When Pb2Cd2SnSe5 (R-3m, #166) (R-3m ordering, 0% unlike pairs) is calculated with PBEsol, the volume is 25.5 Å³/atom.
We ran r2SCAN on AlYCu2 (Fm-3m, #225) (using the AlYAg2 cell parameters) and found that its density of states within about 0.2 eV of the Fermi level is 0.419 states/eV per atom, its mean Fermi velocity is 6.389 10⁵ m/s, its elastic constant C11 is 74.45 GPa, its elastic constant C12 is 28.51 GPa and its elastic constant C44 is -27.78 GPa.
When SnSb3 (Pmm2, #25) is calculated with r2SCAN (remark: doubtful), the mean Fermi velocity is 6.881 10⁵ m/s.
We ran r2SCAN on La2NiO4 (I4/mmm) (+1.5% uniaxial strain along [001]) (remark: not the ground state) and found that its lattice constant a is 3.866 Å, its lattice constant c is 12.67 Å, its density is 7.021 g/cm³, its mean distance to the nearest neighbour is 2.145 Å, its shortest distance from Ni to its first shell of neighbours is 1.933 Å and its longest distance from Ni to its first shell of neighbours is 1.933 Å. When unstrained La2NiO4 (Fmmm) is measured, the density is 7.02 g/cm³ (powder, 298 K, from literature cell parameters, X-ray density). When unstrained La2NiO4 (K2NiF4 type, I4/mmm) is measured, a = 3.862, c = 12.667 Å.
We ran PET-MAD-S 1.6 (machine-learned potential) on ordered Ta0.2Nb0.8W (P4/mmm, #123) and found that its shear modulus (Hill average) is 57.95 GPa, its Young's modulus (Hill average) is 155.8 GPa, its elastic constant C11 is 240.3 GPa, its elastic constant C12 is 129.0 GPa, its elastic constant C13 is 129.4 GPa and its elastic constant C33 is 240.1 GPa.
When ZnBe4S2Se3 (I-4m2, #119) is calculated with SevenNet-l3i5 (machine-learned potential), the elastic constant C44 is 53.67 GPa, the Poisson's ratio (Hill average) is 0.278, the longitudinal speed of sound in a polycrystal is 5.888 km/s, the transverse speed of sound in a polycrystal is 3.266 km/s and the elastic Debye temperature is 418.4 K.
When CrWB8 (Pmn21, #31) (under 8 GPa pressure) is calculated with revTPSS, the theoretical band gap is 0.00 eV.
When ordered SrSn0.5Ge0.5O3 (C2/m, #12) is calculated with PBEsol (remark: doubtful), the hole mass (harmonic mean over directions) is 1.444 m_e.
We ran rMS-RPBEl on AgSn2InTe4 (P2/m, #10) (under biaxial strain of +3% in the (100) plane) and found that its density of states within about 0.2 eV of the Fermi level is 0.380 states/eV per atom.
We ran PBEsol+DMFT on CsCrAs2S7 (C2, #5) (using the CsCrP2S7 cell parameters) and found that its largest lasting moment of a d shell in the paramagnet is 3.077 μB and its largest instantaneous moment of a d shell is 3.286 μB.
When AlTaO4 (Cmc21) is calculated with HSE06+BSE, the binding energy of the lowest direct exciton is 1.058 eV, the energy of the lowest bright exciton is 3.925 eV and the refractive index at 589 nm with excitons is 2.118.
When LiScZr2O6 (R3, #146) is calculated with N12-SX, the mean electron effective mass is 1.85 m_e.
We ran PET-OMat-S (machine-learned potential) on ScMnNS (P4/mmm, #123) and found that its formation energy is -0.96 eV/atom.
We ran r²SCAN+SOC on FePt2Ni (P4/mmm) (+1.5% biaxial strain in the (001) plane, other dimensions held) and found that its density of states within about 0.2 eV of the Fermi level is 0.620 states/eV per atom, its largest spin moment on one atom is 3.459 μB and its largest orbital moment on one atom, in size is 0.076 μB.
We ran r2SCAN on Ge3Sn4C3 (R3m, #160) (under 5 GPa pressure) and found that its lattice constant a is 3.262 Å, its lattice constant c is 58.99 Å, its density is 6.680 g/cm³, its mean distance to the nearest neighbour is 2.169 Å, its shortest distance from Sn to its first shell of neighbours is 2.154 Å and its longest distance from Sn to its first shell of neighbours is 3.262 Å.
When Sc5AgSeS7 (R3m, #160) is calculated with r2SCAN, the formation energy is -1.93 eV/atom.